First-principles data

[RPBE//r2SCAN+rVV10] β-Si₃N₄(10-10) with 1.5 × 10¹⁴ Cl atoms/cm² adsorbed on the previously clean surface, reaction 1/2 Cl2(g) → Cl(surface), 1.32 nm² cell (remark: not checked against measurements; a rebuilt layer, which a real surface needn't reach): integral reaction energy at this coverage, averaged from zero coverage = -2.99 eV
[HSE06//r2SCAN+rVV10] initially unmodified, bare monoclinic HfO₂(-111) in which 5.3 O per square nanometre have each given way to 2 Cl, reaction O(surface) + Cl2(g) → 2 Cl(surface) + 1/2 O2(g), 1.31 nm² cell (remark: not checked against measurements; a rebuilt layer, which a real surface needn't reach): integral reaction energy at this coverage, averaged from zero coverage = -0.20 eV